| Compound | Space group | Method | Result |
|---|---|---|---|
| NaAuF4 (sodium tetrafluoroaurate) | P4/mbm | r2SCAN meta-GGA | calculated volume deformation potential aV of the bandgap 1.38 eV; hydrostatic pressure coefficient of Eg -37.8 meV per GPa; calculated dE_g^dir/d ln V 1.29 eV |
| cubic boron arsenide | F-43m | r2SCAN meta-GGA | calculated volume deformation potential aV of the bandgap 1.00 eV; hydrostatic pressure coefficient of Eg -7.1 meV per GPa; calculated dE_g^dir/d ln V -1.13 eV |
| KNaAl2Se4 | I422 | r2SCAN+rVV10 | calculated volume deformation potential aV of the bandgap -3.28 eV; hydrostatic pressure coefficient of Eg 106.0 meV per GPa; calculated dE_g^dir/d ln V -3.14 eV |
| RaBiO2Br | Cmcm | r2SCAN+rVV10 | calculated volume deformation potential aV of the bandgap -1.51 eV; hydrostatic pressure coefficient of Eg 41.4 meV per GPa; calculated dE_g^dir/d ln V -1.68 eV |
| SrV2O6 (strontium metavanadate) | C2/m | r2SCAN meta-GGA | calculated volume deformation potential aV of the bandgap -0.32 eV; hydrostatic pressure coefficient of Eg 22.6 meV per GPa |
| stannite-type CuMn2InSe4 | I-42m | r2SCAN meta-GGA | calculated volume deformation potential aV of the bandgap -3.05 eV; hydrostatic pressure coefficient of Eg 54.1 meV per GPa; calculated dE_g^dir/d ln V -3.08 eV; relative increase in magnetic moments upon 1% volume expansion 0.22 % |
| LiAs3O4Cl2 | P1 | r2SCAN+rVV10 | calculated volume deformation potential aV of the bandgap 2.07 eV; hydrostatic pressure coefficient of Eg -63.8 meV per GPa; calculated dE_g^dir/d ln V 2.07 eV |
| Li4P2S6 (lithium hexathiohypodiphosphate) | P-31m | r2SCAN meta-GGA | calculated volume deformation potential aV of the bandgap -0.45 eV; hydrostatic pressure coefficient of Eg 11.6 meV per GPa; calculated dE_g^dir/d ln V -0.51 eV |